DFT results

r2SCAN gives ScTi<sub>2</sub>NiIr<sub>2</sub>Al<sub>3</sub> (Amm2, orthorhombic) a mean Bader atomic volume of scandium of 10.1 Å^3, a mean Bader atomic volume of titanium of 9.9 Å^3, a mean Bader atomic volume of nickel of 24.8 Å^3, a mean Bader atomic volume of iridium of 28.1 Å^3 and a mean Bader atomic volume of aluminum of 8.8 Å^3.